Computed values

* Hg3Zn5S4Te4 [Pm], Cl substituting for Te (site 4 of 4), 1 in 8: PBEsol+D3(BJ) (remark: doubtful: it includes the strain energy of another functional's geometry) substitution energy 0.1 eV
* orthorhombic Sr2Ni4Ga3Sn [C222, no. 21], Tl dopant on a Ga site (Tl_Ga) (4-fold site), 1-in-9 replacement: WC (remark: doubtful: it includes the strain energy of another functional's geometry) substitution energy 0.9 eV
* Y4RuPt3 [P4/mmm], Hf substituting for Y (14-fold site), 1 in 16: r2SCAN+SOC (remark: doubtful: it includes the strain energy of another functional's geometry) substitution energy -0.2 eV
* Ba2LaRuO6 [R-3], Lu substituting for Ba, 1 in 6: r2SCAN+D3(BJ) (remark: not the ground state) substitution energy -0.7 eV
* La6GeSe5 [C2/m], P substituting for Se (site 3 of 3), 1 in 15: SevenNet-0 (machine-learned potential) substitution energy 0.5 eV
* tetragonal Sr2Cu3InGe4 [P-4m2, no. 115], Hg dopant on an In site (Hg_In), 1-in-4 replacement: r2SCAN+SOC (remark: doubtful: it includes the strain energy of another functional's geometry) substitution energy 0.3 eV
* trigonal SrIrGaO6 [P312, no. 149], Zn dopant on a Ga site (Zn_Ga), 1-in-6 replacement: GGA-PBEsol substitution energy 2.4 eV
* tetragonal In7As5Sb2 [I-4m2, no. 119], Sn dopant on an In site (Sn_In) (site 4 of 4), 1-in-14 replacement: r2SCAN+SOC (remark: doubtful: it includes the strain energy of another functional's geometry) substitution energy 1.1 eV
* monoclinic Al4As3Sb [Cm, no. 8], In dopant on an Al site (In_Al) (site 3 of 6), 1-in-24 replacement: AM05 (remark: doubtful: it includes the strain energy of another functional's geometry) substitution energy 0.2 eV
* tetragonal V2MoMn [P4/mmm, no. 123], Fe dopant on a Mn site (Fe_Mn), 1-in-8 replacement: r²SCAN substitution energy 0.2 eV
* rhombohedral Y3Tl [R-3m, no. 166], In dopant on a Tl site (In_Tl), biaxial ε∥ = +0.75% on (111), doping level 1/9: r²SCAN substitution energy -0.4 eV
* CoSe [R3m], Bi substituting for Se, 1 in 15: HSE substitution energy 1.6 eV
* CaMn3V4O12 [Im-3], Cr substituting for V, 1 in 8: GGA-PBEsol substitution energy 1.2 eV
* tetragonal CdAl2Te4 [P-42m, no. 111], Zn dopant on an Al site (Zn_Al), 1-in-8 replacement: rev-vdW-DF2 (remark: doubtful: it includes the strain energy of another functional's geometry) substitution energy 0.8 eV
* cubic IrCo7 [Fm-3m, no. 225], Cu dopant on a Co site (Cu_Co) (next to 12 Co), 1-in-28 replacement: r²SCAN substitution energy 0.3 eV
* LaAt3, I dopant on an At site (I_At) (2-fold site) in a sheet, 1-in-24 replacement: SOGGA (remark: doubtful: it includes the strain energy of another functional's geometry) substitution energy -0.4 eV
* ThSi2-type YSi2 [I4_1/amd, no. 141], Sb dopant on a Si site (Sb_Si), 1-in-36 replacement: r2SCAN+SOC (remark: doubtful) substitution energy 1.2 eV
* monoclinic In3Al3P5Sb [Pm, no. 6], Pb dopant on an In site (Pb_In) (next to 4 P), 1-in-6 replacement: GGA-PBEsol substitution energy 1.4 eV
* tetragonal LiO [P4_2/mnm, no. 136], K dopant on a Li site (K_Li), 1-in-16 replacement: DFT-LDA (remark: doubtful: it includes the strain energy of another functional's geometry) substitution energy 1.5 eV
* orthorhombic Sc2S3 [Fddd, no. 70], Mo dopant on a Sc site (Mo_Sc) (site 1 of 2), 1-in-16 replacement: SevenNet-l3i5 (machine-learned potential) substitution energy 3.7 eV
* orthorhombic SrLuCuSe3 [Cmcm, no. 63], P dopant on a Se site (P_Se) (5-fold site), 1-in-18 replacement: AM05 (remark: doubtful: it includes the strain energy of another functional's geometry) substitution energy 2.1 eV
* monoclinic Cu2ZnSnO4 [C2/m, no. 12], Cd dopant on a Zn site (Cd_Zn), 1-in-4 replacement: r2SCAN+D3(BJ)-ATM substitution energy 0.8 eV
* trigonal CaPdSn [P31m, no. 157], Ag dopant on a Pd site (Ag_Pd) (next to 6 Ca and 3 Sn), 1-in-9 replacement: r²SCAN substitution energy 1.0 eV
* orthorhombic VMo2TaS8 [Pmm2, no. 25], Cr dopant on a Mo site (Cr_Mo) (site 2 of 2), 1-in-4 replacement: HSE06+D3(BJ) (remark: doubtful: the cells may be in different spin or electronic states, so their differences needn't come from the stated change) substitution energy 0.8 eV